DFT results

PBEsol on rescaled r2SCAN geometries gives the F-F pair (F off-centre on a vacant Mo site) in Mo (Im-3m, cubic) (108-site supercell) (remark: the same calculation in r2SCAN missed its lab check on indium's pairs in Cu and Ag; may include binding to the vacancy beside F; the two sharing one site, which wasn't tried, may be lower; the interaction reaches far, so further shells and periodic images may matter) a binding energy Eb in the most energetically favorable arrangement identified (positive values indicate attraction) of 2.010 eV.
r2SCAN+rVV10 predicts that single Zr atom on S-deficient freestanding monolayer 1T-HfS2, one S atom removed from the top surface (remark: this method missed its lab check; a site away from the opening is lower) has an E_bind at the most favourable binding site, free-atom reference, positive when bound of 5.32 eV, an energy relative to bulk Zr at its deepest site of 0.64 eV and an energy at the most stable site relative to an adatom on the pristine sheet of -0.54 eV.
PBEsol on rescaled r2SCAN geometries predicts that the Al-F pair (Al on Ru's site and F off-centre on a vacant Ru site) in Ru (P63/mmc) (96-site supercell, 3.19 Å apart, on lattice sites 2.65 Å apart, sharing no host neighbours, F beside 3 Ru) (remark: the same calculation in r2SCAN missed its lab check on indium's pairs in Cu and Ag; may include binding to the vacancy beside F; the interaction reaches far, so further shells and periodic images may matter) has an E_bind (> 0 attractive, < 0 repulsive) of 0.268 eV.
RPBE on rescaled r2SCAN geometries gives the N-N pair (interstitial N) in Rh (Fm-3m, cubic) (108-site supercell, 2.88 Å apart, sharing 2 host neighbours, each N beside 6 Rh) (remark: not checked against measurements) an E_bind (> 0 attractive, < 0 repulsive) of -0.212 eV.
RPBE on rescaled r2SCAN geometries predicts that the C-O pair (interstitial C and interstitial O) in W (Im-3m) (108-site supercell) (remark: not checked against measurements; the interaction reaches far, so further shells and periodic images may matter) has a binding energy Eb in the most energetically favorable arrangement identified (positive values indicate attraction) of 0.537 eV.
RPBE on r2SCAN+rVV10 geometries gives one Al atom on free-standing pristine monolayer 1T-PtSe2 (remark: the same calculation in r2SCAN+rVV10 missed its lab check; may not be converged; at its deepest site the atom has taken the place of one Pt, which it pushed off) an E_bind at the most favourable binding site, free-atom reference, positive when bound of 3.52 eV.
rev-vdW-DF2 on r2SCAN+rVV10 geometries gives one Cd atom on free-standing monolayer 1T-PtS2 with two S vacancies, one in each face and as close as they can be (remark: the same calculation in r2SCAN+rVV10 missed its lab check; the empty opening is metastable) an E_bind at the most favourable binding site, free-atom reference, positive when bound of 0.89 eV, a saddle-point energy for passing through, measured from the free-atom limit of 0.47 eV, an energy at the most stable site relative to an adatom on the pristine sheet of -0.78 eV and a ΔETS for passing through the sheet (ref. adatom on pristine sheet) of 0.58 eV.
RPBE on rescaled r2SCAN geometries predicts that the W-O pair (W on Al's site and interstitial O) in Al (Fm-3m, cubic) (108-site supercell) (remark: not checked against measurements; may not be converged with the k-mesh) has a binding energy Eb in the most energetically favorable arrangement identified (positive values indicate attraction) of 0.041 eV.
PBEsol on rescaled r2SCAN geometries predicts that the Cu-O pair (Cu on Ir's site and O off-centre on a vacant Ir site) in Ir (Fm-3m, cubic) (108-site supercell, 1.92 Å apart, on lattice sites 2.72 Å apart, sharing 2 host neighbours, O beside 2 Ir) (remark: the same calculation in r2SCAN missed its lab check on indium's pairs in Cu and Ag; may include binding to the vacancy beside O) has an E_bind (> 0 attractive, < 0 repulsive) of 0.221 eV.
PBEsol on rescaled r2SCAN geometries predicts that the Ti-Ti pair (Ti on Al's site) in RuAl (Pm-3m, cubic) (CsCl type structure, 108-site supercell, 4.24 Å apart, on lattice sites 4.22 Å apart, sharing 2 host neighbours) (remark: not checked against measurements) has an E_bind (> 0 attractive, < 0 repulsive) of -0.031 eV.
rev-vdW-DF2 on r2SCAN+rVV10 geometries gives one Cd atom on free-standing monolayer 1H-WS2 with a vacancy of one W and three of its S neighbours (cut from the upper face) (remark: the same calculation in r2SCAN+rVV10 missed its lab check) an E_bind at the most favourable binding site, free-atom reference, positive when bound of 0.63 eV, a saddle-point energy for passing through, measured from the free-atom limit of -0.08 eV, an energy at the most stable site relative to an adatom on the pristine sheet of -0.47 eV and a ΔETS for passing through the sheet (ref. adatom on pristine sheet) of 0.08 eV.
r²SCAN gives the Rh-N pair (Rh on Cu's site and interstitial N) in Cu (Fm-3m) (108-site supercell, 1.93 Å apart, sharing 4 host neighbours, N beside 5 Cu) (remark: not checked against measurements) an E_bind (> 0 attractive, < 0 repulsive) of 0.118 eV.
r2SCAN+rVV10 predicts that one F atom on free-standing pristine monolayer 1H-WSe2 (remark: barely checked against measurements) has an E_ads at the preferred site (vs. isolated atom, > 0 if bound) of 1.52 eV and a deepest-site energy with respect to half a F2 molecule of -0.68 eV.
rev-vdW-DF2 on r2SCAN+rVV10 geometries predicts that lone Cr adatom on a suspended 1H-MoS2 sheet, one layer thick, strained 6% in biaxial tension, with two nearest S vacancies on opposite surfaces (remark: the same calculation in r2SCAN+rVV10 missed its lab check) has an E_bind at the most favourable binding site, free-atom reference, positive when bound of 3.48 eV, a saddle-point energy for passing through, measured from the free-atom limit of -2.29 eV, an energy at the most stable site relative to an adatom on the pristine sheet of -1.42 eV and a ΔETS for passing through the sheet (ref. adatom on pristine sheet) of -0.22 eV.
HSE06+rVV10 on r2SCAN+rVV10 geometries predicts that one Zr atom on free-standing monolayer 1T-SnS2 with two S vacancies, one in each face and as close as they can be (remark: the same calculation in r2SCAN+rVV10 missed its lab check; a lower state that displaces an atom of the sheet isn't counted) has an E_bind at the most favourable binding site, free-atom reference, positive when bound of 7.90 eV and an energy at the most stable site relative to an adatom on the pristine sheet of -1.74 eV.
HSE06+rVV10 on r2SCAN+rVV10 geometries predicts that single Re atom on freestanding 1H-WS2 monolayer with two adjacent S column vacancies (four S atoms missing) (remark: the same calculation in r2SCAN+rVV10 missed its lab check; at its deepest site the atom has taken the place of one W, which it pushed off) has an E_bind at the most favourable binding site, free-atom reference, positive when bound of 5.07 eV and an energy at the most stable site relative to an adatom on the pristine sheet of -4.24 eV.
r2SCAN+rVV10 predicts that one N atom on free-standing monolayer h-BN with a six-atom pore (one ring) whose 6 edge atoms are each terminated by one H (remark: barely checked against measurements; a lower state that displaces an atom of the sheet isn't counted) has an E_ads at the preferred site (vs. isolated atom, > 0 if bound) of 0.72 eV, a deepest-site energy with respect to half a N2 molecule of 4.06 eV and an energy relative to an adatom on the pristine sheet, at its deepest site of -0.54 eV.
rev-vdW-DF2 on r2SCAN+rVV10 geometries predicts that single Pb atom on freestanding monolayer 1H-MoSe2 with a V_Mo defect (remark: the same calculation in r2SCAN+rVV10 missed its lab check) has an E_bind at the most favourable binding site, free-atom reference, positive when bound of 3.65 eV, a saddle-point energy for passing through, measured from the free-atom limit of -2.39 eV, an energy at the most stable site relative to an adatom on the pristine sheet of -2.58 eV and a ΔETS for passing through the sheet (ref. adatom on pristine sheet) of -1.31 eV.
r²SCAN predicts that the Ti-N pair (Ti on Co's site and interstitial N) in Co (Fm-3m, cubic) (108-site supercell, 3.08 Å apart, sharing 3 host neighbours, N beside 6 Co) (remark: not checked against measurements; r2SCAN overstates cobalt's moment) has an E_bind (> 0 attractive, < 0 repulsive) of 0.100 eV.
r2SCAN+rVV10 gives one Pb adatom on free-standing monolayer h-BN with a four-atom hole (one N and its three neighbours) whose 6 rim atoms are replaced by O (remark: this method missed its lab check) an E_bind at the most favourable binding site, free-atom reference, positive when bound of 0.58 eV, a saddle-point energy for passing through, measured from the free-atom limit of 0.60 eV, an energy relative to bulk Pb at its deepest site of 2.52 eV, an energy at the through-sheet saddle point with respect to bulk lead of 3.70 eV, an energy at the most stable site relative to an adatom on the pristine sheet of -0.05 eV and a ΔETS for passing through the sheet (ref. adatom on pristine sheet) of 1.13 eV.
r2SCAN+rVV10 predicts that one Se atom on free-standing graphene with a divacancy whose 4 rim atoms are replaced by O (remark: barely checked against measurements) has an E_ads at the preferred site (vs. isolated atom, > 0 if bound) of 1.32 eV.
r2SCAN+rVV10 predicts that one Sr atom on a substrate-free InSe single layer with an isolated Se vacancy in the uppermost Se plane (remark: this method missed its lab check; a lower state that displaces an atom of the sheet isn't counted) has an E_bind at the most favourable binding site, free-atom reference, positive when bound of 3.33 eV, an energy relative to bulk Sr at its deepest site of -1.35 eV and an energy at the most stable site relative to an adatom on the pristine sheet of -1.87 eV.
RPBE on r2SCAN+rVV10 geometries predicts that single Zn atom on freestanding monolayer 1H-MoS2 with a top-and-bottom S pair both substituted by O (remark: the same calculation in r2SCAN+rVV10 missed its lab check) has an E_bind at the most favourable binding site, free-atom reference, positive when bound of -0.23 eV, a saddle-point energy for passing through, measured from the free-atom limit of 5.81 eV, an energy at the most stable site relative to an adatom on the pristine sheet of 0.08 eV and a ΔETS for passing through the sheet (ref. adatom on pristine sheet) of 5.66 eV.
rev-vdW-DF2 on r2SCAN+rVV10 geometries gives one Sr atom on a substrate-free 1H-MoTe2 single layer with an isolated Te vacancy in the upper atomic plane of Te (remark: the same calculation in r2SCAN+rVV10 missed its lab check) an E_bind at the most favourable binding site, free-atom reference, positive when bound of 3.32 eV, a saddle-point energy for passing through, measured from the free-atom limit of 1.33 eV, an energy at the most stable site relative to an adatom on the pristine sheet of -2.39 eV and a ΔETS for passing through the sheet (ref. adatom on pristine sheet) of 2.26 eV.
r²SCAN gives the C-C pair (C off-centre on a vacant Ni site) in NiSi (Pnma, orthorhombic) (MnP type structure, 96-site supercell, 1.56 Å apart, on lattice sites 2.65 Å apart, sharing no host neighbours, one C beside 3 Si, one C beside 3 Si and 1 Ni) (remark: not checked against measurements; may include binding to the vacancy beside C; the interaction reaches far, so further shells and periodic images may matter) an E_bind (> 0 attractive, < 0 repulsive) of 1.269 eV.
r2SCAN+rVV10 gives single Cd atom on S-deficient freestanding monolayer 1T-ZrS2, one S atom removed from the top surface (remark: this method missed its lab check) an E_bind at the most favourable binding site, free-atom reference, positive when bound of 1.17 eV, a saddle-point energy for passing through, measured from the free-atom limit of 1.99 eV, an energy relative to bulk Cd at its deepest site of 0.15 eV, an energy at the through-sheet saddle point with respect to bulk cadmium of 3.32 eV, an energy at the most stable site relative to an adatom on the pristine sheet of -0.87 eV and a ΔETS for passing through the sheet (ref. adatom on pristine sheet) of 2.29 eV.
HSE06+rVV10 on r2SCAN+rVV10 geometries predicts that one ruthenium atom on an unsupported, defect-free monolayer of 1T-PtS2 (remark: the same calculation in r2SCAN+rVV10 missed its lab check; may not be converged; at its deepest site the atom has taken the place of one Pt, which it pushed off) has an E_bind at the most favourable binding site, free-atom reference, positive when bound of 3.03 eV.
RPBE on rescaled r2SCAN geometries predicts that the Ti-O pair (Ti on Al's site and O off-centre on a vacant Ni site) in NiAl (Pm-3m, cubic) (CsCl type structure, 108-site supercell, 4.50 Å apart, on lattice sites 4.75 Å apart, sharing no host neighbours, O beside 4 Al and 1 Ni) (remark: not checked against measurements; may include binding to the vacancy beside O) has an E_bind (> 0 attractive, < 0 repulsive) of 0.050 eV.
r2SCAN+rVV10 gives an individual C atom on an unsupported graphene layer without defects (remark: barely checked against measurements) an E_ads at the preferred site (vs. isolated atom, > 0 if bound) of 1.00 eV.
RPBE-D3(0) on r2SCAN+rVV10 geometries predicts that a single Br atom on suspended graphene containing a hexavacancy (one C6 ring removed) (remark: barely checked against measurements; a lower site may be missing) has an E_ads at the preferred site (vs. isolated atom, > 0 if bound) of 4.36 eV, a deepest-site energy with respect to half a Br2 molecule of -3.25 eV and an energy relative to an adatom on the pristine sheet, at its deepest site of -3.56 eV.
r2SCAN+rVV10 gives single Fe atom on unsupported 1H-phase WSe2 monolayer with one substitutional O at an upper-face Se site (remark: this method missed its lab check) an E_bind at the most favourable binding site, free-atom reference, positive when bound of 1.59 eV, a saddle-point energy for passing through, measured from the free-atom limit of -0.18 eV, an energy relative to bulk Fe at its deepest site of 3.30 eV, an energy at the through-sheet saddle point with respect to bulk iron of 4.70 eV, an energy at the most stable site relative to an adatom on the pristine sheet of -0.30 eV and a ΔETS for passing through the sheet (ref. adatom on pristine sheet) of 1.10 eV.
HSE06-D3(BJ) on r2SCAN+rVV10 geometries predicts that one P atom on freestanding h-BN monolayer with a 4-atom nanopore (one N and its 3 nearest neighbours missing) (remark: barely checked against measurements) has an E_ads at the preferred site (vs. isolated atom, > 0 if bound) of 8.59 eV.